According to r²SCAN+rVV10, KAuI2 (I4/mcm) has a V/N of 38 Å3/atom. According to r²SCAN+rVV10, LiNiF3 (P1) has a theoretical smallest direct gap of 3.17 eV.